DFT results

crystal & symmetry & system & functional & result \\
\hline
ordered Mg0.5Hg0.5SiP2 & I-4 & hole transport & HSE06 with spin–orbit coupling & Seebeck coefficient at 900 K (doping 1e+18 per cm³) 785 μV/K; Seebeck coefficient at 900 K (doping 1e+19 per cm³) 587 μV/K; Seebeck coefficient at 900 K (doping 1e+20 per cm³) 389 μV/K; Seebeck coefficient at 900 K (doping 1e+21 per cm³) 193 μV/K \\
6H-ZnS & - & CB electrons & r²SCAN with spin–orbit coupling & Seebeck coefficient at 900 K (doping 1e+18 per cm³) -434 μV/K; Seebeck coefficient at 900 K (doping 1e+20 per cm³) -85 μV/K \\